We ran ωB97M-V without VV10//ωB97X-D3(BJ) on gaseous GaMe3(C2H4) (name: (ethylene)trimethylgallium) (remark: not checked against measurements) and found that its α$_{iso}$ (static, electronic) is 14.3 Å3.
When interstitial O at the coincidence interface of tetragonal MoSi2(110) with Ru(0001) (one solute per 1.24 nm² of interface, lattice-matched at 7:19 surface cells with a 4.2° twist, mismatch strain of 1.6% and 1.3% taken up by Ru) is calculated with GGA-PBEsol (remark: not checked against measurements; an idealized interface, with no sites tried inside the Ru), the ΔE$_{seg}$ for the preferred segregation site, vs an interstitial site in bulk MoSi$_2$ (<0 = bound) is -1.44 eV.
We ran ωB97M-V//ωB97X-D3(BJ) on the gas-phase dissociation LaCl2(NEtMe)⁺ → LaCl2 + NEtMe⁺ (rearranged) (remark: not checked against measurements) and found that its dissociation energy at 0 K is 1.52 eV.
We ran RPBE//r2SCAN+rVV10 on the reaction O-SiMe3* + N2O → O-SiMe2(OMe)* + N2 (oxidant's insertion; following O-H* + SiMe3(NMe2) → O-SiMe3* + HNMe2; the grafted Si is bonded to one O of the surface) on SiO$_2$(101) surface (α-cristobalite) bearing 4.9 OH/nm² as single silanols (A = 1.63 nm² per surface cell) (remark: not checked against measurements) and found that its adsorption energy prior to reaction, negative for binding is 0.16 eV, its E(separated products) − E(separated reactants) is -2.67 eV, its E(separated products, best site found) − E(separated reactants) is -2.64 eV, its reaction energy excluding product desorption (separated reactants to adsorbed products) is -2.57 eV and its desorption energy of the gaseous product is -0.10 eV.
When *CH$_2$C(C)CH$_2$ → *CH$_2$C(C)CH + *H over Ru(0001) is calculated with RPBE//rev-vdW-DF2, the activation energy from the adsorbed reactant is 0.72 eV.
When the gas-phase reaction Si(NEt2)4 + H2O → Si(NEt2)3(OH) + HNEt2 is calculated with transition-state theory on ωB97M-V//PBE0-D3(BJ) (remark: not checked against measurements; the barrier from the reactants' complex may be much higher), the lg(k′/s⁻¹) at 200 °C and 100 Pa coreactant partial pressure, pseudo-first-order is -11.4, the lg(k′/s⁻¹) at 300 °C and 100 Pa coreactant partial pressure, pseudo-first-order is -9.1 and the lg(k′/s⁻¹) at 400 °C and 100 Pa coreactant partial pressure, pseudo-first-order is -7.5.
When C on Se's site in cristobalite-like GeSe2 (space group I-42d) is calculated with HSE, the d$_{NN}$(C–Se) at q = 0 is 1.82 Å, the off-center distance of the C dopant, charge state 0 is 0.60 Å, the d$_{NN}$(C–Se) at q = -1 is 1.86 Å, the off-center distance of the C dopant, charge state -1 is 1.11 Å, the d$_{NN}$(C–Se) at q = -2 is 1.87 Å and the off-center distance of the C dopant, charge state -2 is 0.86 Å.
We ran a collision-limit estimate on PBE0-D3(BJ) on the gas-phase reaction SeH(OtBu) → SeH + OtBu (remark: not checked against measurements) and found that its upper bound on log10(k∞/s⁻¹) at 200 °C is -5.3, its upper bound on log10(k∞/s⁻¹) at 300 °C is -1.3 and its upper bound on log10(k∞/s⁻¹) at 400 °C is 1.5.
We ran ωB97M-V/SMD//B3LYP-D4 on water-induced In–P bond scission in aqueous In(OH)$_2$(H$_2$O)-PH$_2$ (a molecular model of InP) (no further explicit waters, etchant at 1 mol/L, hydrolysis) (remark: this method missed its lab check; a lower path may exist; the metal has fewer neighbors than in many solids, so may react far more easily than its film; the metal may hold too few waters; ωB97M-V's barriers on metals are below measured ones) and found that its Gibbs free energy barrier at 25 °C (largest rise from the reactants or any preceding minimum) is 133.2 kJ mol⁻¹ and its log10 k (Eyring, per bond, k in s⁻¹, 25 °C, pure water) is -10.5.
When Zr-site vanadium in monoclinic ZrO$_2$ (space group P2$_1$/c, No. 14) (chemical potentials referenced to the elemental phases) is calculated with rev-vdW-DF2 with HSE06 band edges (remark: not checked against measurements), the formation energy with the Fermi level at midgap is 4.31 eV and the energetically most favorable charge state, Fermi level halfway between VBM and CBM is 0.00 e.
We ran r2SCAN + SOC + a Boltzmann size-effect model on L11 CuPt (space group R-3m, No. 166) (single-crystalline, specularity parameter p = 0, average over crystal orientations) (remark: not checked against measurements; its bulk resistivity comes from a calculation that missed its lab check) and found that its 295 K resistivity of a 5 nm-thick film is 14.5 micro-ohm cm, its 295 K resistivity of a 10 nm-thick film is 9.78 micro-ohm cm, its 295 K resistivity of a 20 nm-thick film is 7.19 micro-ohm cm and its 295 K resistivity of a 50 nm-thick film is 5.53 micro-ohm cm.
When H$_2$O on AlN(0001) terminated by a 3:1 mix of NH$_2$ and NH$_3$ on the top Al atoms (intact molecule, surface coverage 1.00 nm^-2) is calculated with RPA@PBEsol//r2SCAN+rVV10 (remark: not checked against measurements; the slab has an unscreened polarization field), the E$_{ad}$ (negative values indicate attraction to the surface) is -0.24 eV.